Computed values

RuCo$_{4}$ intermetallic (C2/m), (001) face, 5.3 Å thick; vdW-DF-C09; electron work function 4.13 eV
Si3GeSn2 (P3m1), neutral Sn-on-Ge antisite, 24-atom cell; GGA-PBEsol; DOS within ~0.4 eV of E$_{F}$ 0.055 states/eV per atom
CaAgZn (C2/m); optB88-vdW; computed band gap E$_{g}$ 0.00 eV
ordered CdSe$_{0.75}$Te$_{0.25}$ (P3m1), P substituting for Se (site 1 of 3), +2.4% (0001) epitaxial strain, dopant fraction 1/12; GGA-PBE; substitutional energy 2.07 eV
α-Ta2C (P-3m1); GGA-PBEsol; a-axis lattice constant 3.097 angstrom; cell length c 4.923 angstrom [measured: a = 3.1, c = 4.93 Å (hexagonal)]
WSSe (P$\bar{6}$m2), Sb substituting for W (next to 6 Se), 1 out of 12; GGA-PBEsol (remark: doubtful); net μ$_{spin}$ per cell 0.184 Bohr magnetons; maximum atom-resolved spin moment 0.063 Bohr magnetons
PbSc$_{2}$SnO$_{6}$ (lead scandium tin oxide) (R3); r²SCAN; formation enthalpy -2.68 eV/atom
ZnAl2O4 spinel (Fd-3m); HSE06+D3(BJ); computed band gap E$_{g}$ 5.90 eV
Al4PAs2Sb, (11-20) film, about 8 Å thick (on the ordered crystal's own axes), with Bi for the outermost Sb; GGA-PBE; nearest-neighbor distance averaged over all atoms 2.452 angstrom; thickness d from the bottommost to the topmost atom 7.615 angstrom; substituent–host nearest-neighbor distance in the film 2.725 angstrom
wurtzite CdTe(10$\bar{1}$0) surface, 11.8 Å thick; GGA-PBEsol; EA 3.79 eV [measured: CdTe (F-43m): electron affinity = 4.5 eV (300 K)]
orthorhombic MnP(001) surface, 8.8 Å thick; SevenNet-0 (machine-learned potential); surface energy 1.57 J/m2
GeC3Si12 (R3); PET-MAD-S 1.6 (machine-learned potential); formation enthalpy 0.40 eV/atom